Computed values

An N atom (in NH2; bonded to 2 H, and to Ge of the surface) of the adsorbed product of the step NH3 → NH2* + H* (NH3 dissociates at a bond to H) on bare Ge(100), with buckled dimers (p(2×2)) (coverage 0.78 per nm²) was studied in r²SCAN+rVV10 (remark: the product may have lower forms), where its r(N-H) equals 1.01 Å, its nitrogen–germanium bond distance to the surface equals 1.85 Å and its height above the topmost non-hydrogen atom of the adsorbate-free surface equals 1.2 Å.

Within r²SCAN+rVV10, an N atom (in C8H26N4Zr; bonded to H, 2 C and Zr; donating an H bond to O; one of 2 alike) of reacted Zr(NMe2)4 (turned into C8H26N4Zr (with H2 from the slab, on O)) on hydroxylated monoclinic HfO2(001) surface (7.6 bridging OH/nm²) (θ = 0.95 nm⁻²) (remark: other products may be lower) is found to have a r(N-H) of 1.04 Å, a r(N-C) of 1.47 Å, a r(N-Zr) of 2.39 Å, a donated H-bond length (H···O) of 1.75 Å and a height above the topmost non-hydrogen atom of the adsorbate-free surface of 2.0 Å.